| Crystal | Case | Theory | Remark | ¹⁷O quadrupolar coupling constant C_Q [MHz] |
|---|---|---|---|---|
| reduced-density amorphous InGaZnO4 (ρ = 5.24 g cm⁻³) | O atom (bonded to 3 In and 1 Zn; 3.81 Å from the defect) at an O vacancy (charge +2; the missing O was bonded to 1 In, 1 Ga and 1 Zn; nearest metals In at 2.3 Å, Zn at 2.4 Å, Ga at 2.8 Å, In at 3.1 Å and Ga at 3.4 Å) | HSE06 on r2SCAN geometries | such values missed their lab check; a learned potential made the glass | 3.72 |